Compound & Space group & System & Method & Remark & Result \\
\hline
Ag$_{2}$CuAl$_{3}$ & P3m1 & - & WC & - & electronic density of states near the Fermi level (within about 0.2 eV) 0.288 states/eV per atom \\
GaAl$_{3}$N$_{3}$As & Cm & at p = 6 GPa & r2SCAN meta-GGA & - & electronic density of states near the Fermi level (within about 0.2 eV) 0.061 states/eV per atom \\
BaPdZnAl & R3m & - & rev-vdW-DF2 & - & electronic density of states near the Fermi level (within about 0.2 eV) 0.767 states/eV per atom; average band velocity magnitude at E$_{F}$ 4.782 10⁵ m/s \\
B20 NiSi & - & -2.4% uniaxial strain parallel to [111] & HSEsol & - & electronic density of states near the Fermi level (within about 0.2 eV) 0.226 states/eV per atom; E$_{strained}$ − E$_{unstrained}$ 4.611 meV per atom; stress along the uniaxial loading direction (positive for tension) -4.806 GPa \\
TiNb$_{2}$Cr & P4/mmm & - & PBEsol+SOC & - & electronic density of states near the Fermi level (within about 0.2 eV) 1.522 states/eV per atom \\
Ti2InAl & I-4m2 & - & HISS+SOC & - & electronic density of states near the Fermi level (within about 0.2 eV) 0.325 states/eV per atom; average band velocity magnitude at E$_{F}$ 3.252 10⁵ m/s \\
In$_{2}$GaTe$_{2}$Se & P$\bar{3}$m1 & +3% biaxial strain in (11$\bar{2}$0), no Poisson relaxation & r2SCAN meta-GGA & doubtful & electronic density of states near the Fermi level (within about 0.2 eV) 0.424 states/eV per atom \\
WCo$_{5}$ & P$\bar{6}$2m & - & PBEsol+SOC & - & electronic density of states near the Fermi level (within about 0.2 eV) 1.035 states/eV per atom; largest atomic spin magnetic moment 0.855 μ_B; magnitude of the largest atomic orbital magnetic moment 0.044 μ_B \\
Au$_{2}$Cu & P4/nmm & - & HSE06 hybrid DFT & - & electronic density of states near the Fermi level (within about 0.2 eV) 0.238 states/eV per atom \\
TiRuSi & P$\bar{6}$2m & in the unit cell of TiCoSi & DFT-LDA & - & electronic density of states near the Fermi level (within about 0.2 eV) 0.540 states/eV per atom \\
Nb$_{4}$Mo$_{3}$Pt & Pmmm & +1.5% (001) biaxial strain & r2SCAN+SOC & - & electronic density of states near the Fermi level (within about 0.2 eV) 0.655 states/eV per atom; E$_{strained}$ − E$_{unstrained}$ 7.148 meV per atom; mean in-plane stress σ$_{∥}$ (positive = tensile) 4.488 GPa \\
Y$_{2}$Sc$_{2}$O & P4/mmm & - & AM05 & - & electronic density of states near the Fermi level (within about 0.2 eV) 1.095 states/eV per atom \\
TiNbVW & F$\bar{4}$3m & +0.75% (001) biaxial strain & PBEsol+SOC & - & electronic density of states near the Fermi level (within about 0.2 eV) 1.694 states/eV per atom; average band velocity magnitude at E$_{F}$ 3.703 10⁵ m/s \\
In4Bi & P-3m1 & +0.8% uniaxial strain along [1-100] & DFT-LDA & - & electronic density of states near the Fermi level (within about 0.2 eV) 0.416 states/eV per atom; E$_{strained}$ − E$_{unstrained}$ 0.128 meV per atom; stress along the uniaxial loading direction (positive for tension) 0.222 GPa \\
half-Heusler MgCuSn & - & - & DFT (PBEsol) & - & electronic density of states near the Fermi level (within about 0.2 eV) 0.342 states/eV per atom; average band velocity magnitude at E$_{F}$ 9.971 10⁵ m/s; polarization-averaged intraband plasma energy 7.034 eV; directionally averaged resistivity–mean free path product 10.70 10⁻¹⁶ Ω m² \\
TaAu & Cmme & at 5 GPa & WC & - & electronic density of states near the Fermi level (within about 0.2 eV) 0.682 states/eV per atom; average band velocity magnitude at E$_{F}$ 4.939 10⁵ m/s \\
AgNi3N & #221 & +3% biaxial strain in the (001) plane & DFT (PBEsol) & - & electronic density of states near the Fermi level (within about 0.2 eV) 1.052 states/eV per atom; spin polarization around the Fermi energy -7.51 %; largest atomic spin magnetic moment 0.102 μ_B; E$_{strained}$ − E$_{unstrained}$ 19.82 meV per atom; mean in-plane stress σ$_{∥}$ (positive = tensile) 9.284 GPa \\
Au$_{2}$CuSiTe$_{4}$ & I$\bar{4}$ & - & r2SCAN+D3(BJ)-ATM+SOC & - & electronic density of states near the Fermi level (within about 0.2 eV) 0.516 states/eV per atom \\
Y$_{2}$CoSn$_{3}$ & Cm & - & DFT (PBEsol) & - & electronic density of states near the Fermi level (within about 0.2 eV) 0.603 states/eV per atom; Hill-averaged shear modulus G$_{H}$ 35.91 GPa; Hill Young's modulus E$_{H}$ 93.99 GPa; polarization-averaged intraband plasma energy 2.671 eV; directionally averaged resistivity–mean free path product 24.16 10⁻¹⁶ Ω m²; VRH Poisson's ratio 0.309 \\
CsCl-type CoAl & - & +3% biaxial strain in (111), no Poisson relaxation & DFT (PBEsol) & - & electronic density of states near the Fermi level (within about 0.2 eV) 0.561 states/eV per atom; average band velocity magnitude at E$_{F}$ 2.845 10⁵ m/s; E$_{strained}$ − E$_{unstrained}$ 28.63 meV per atom; mean in-plane stress σ$_{∥}$ (positive = tensile) 12.60 GPa \\
NbRh & P4/mmm & - & SCAN & - & electronic density of states near the Fermi level (within about 0.2 eV) 0.765 states/eV per atom; average band velocity magnitude at E$_{F}$ 6.412 10⁵ m/s \\
HfTiAg$_{4}$Al$_{2}$ & P$\bar{6}$m2 & in the unit cell of HfTiPd$_{4}$Al$_{2}$ & BEEF-vdW & - & electronic density of states near the Fermi level (within about 0.2 eV) 0.551 states/eV per atom \\
NiBi$_{2}$ & C2/m & +2.4% uniaxial strain parallel to [001] & HSE06 hybrid DFT & - & electronic density of states near the Fermi level (within about 0.2 eV) 0.367 states/eV per atom; E$_{strained}$ − E$_{unstrained}$ 2.630 meV per atom; stress along the uniaxial loading direction (positive for tension) 1.472 GPa \\
Ta$_{3}$Nb$_{2}$Ag & P4/mmm & - & HSE06 hybrid DFT & - & electronic density of states near the Fermi level (within about 0.2 eV) 0.788 states/eV per atom \\
L10 AuCu & P4/mmm & -1% uniaxial strain along [110] & rVV10+SOC & - & electronic density of states near the Fermi level (within about 0.2 eV) 0.322 states/eV per atom; average band velocity magnitude at E$_{F}$ 8.803 10⁵ m/s; E$_{strained}$ − E$_{unstrained}$ 0.288 meV per atom; stress along the uniaxial loading direction (positive for tension) -0.567 GPa \\
TaZrVN$_{3}$ & P$\bar{6}$ & in the unit cell of TaNbVN$_{3}$ & BEEF-vdW & - & electronic density of states near the Fermi level (within about 0.2 eV) 0.388 states/eV per atom \\
Si$_{3}$CGe$_{2}$ & I$\bar{4}$m2 & - & GFN1-xTB (tight binding) & - & electronic density of states near the Fermi level (within about 0.2 eV) 0.055 states/eV per atom \\
SrZnGaN & P4/nmm & - & r2SCAN meta-GGA & doubtful & electronic density of states near the Fermi level (within about 0.2 eV) 0.262 states/eV per atom \\
L1₂-ordered Pt$_{3}$Ag & - & +1% uniaxial strain parallel to [110] & LAK & doubtful & electronic density of states near the Fermi level (within about 0.2 eV) 0.947 states/eV per atom \\
Ba$_{2}$CaTaS$_{6}$ & C2/m & - & DFT (PBEsol) & - & electronic density of states near the Fermi level (within about 0.2 eV) 0.616 states/eV per atom; Hill-averaged shear modulus G$_{H}$ 15.77 GPa; Hill Young's modulus E$_{H}$ 43.19 GPa; VRH Poisson's ratio 0.369; isotropic aggregate V$_{P}$ 4.056 km/s; aggregate shear-wave velocity V$_{S}$ 1.847 km/s \\
Au2InSn & I-4m2 & on the lattice of Au2PdSn & HSE06 hybrid DFT & - & electronic density of states near the Fermi level (within about 0.2 eV) 0.295 states/eV per atom; average band velocity magnitude at E$_{F}$ 12.08 10⁵ m/s \\
NbTaAl & Imma & - & HSE06 hybrid DFT & - & electronic density of states near the Fermi level (within about 0.2 eV) 0.505 states/eV per atom \\